First-principles data

## ThSrN2 [R-3m]
HSE06 with spin-orbit coupling where it matters, over all directions results
electron effective mass: 0.43 m₀

## Ca2In2O5 [Ima2]
HSE06 with spin-orbit coupling where it matters, over all directions results
electron effective mass: 0.37 m₀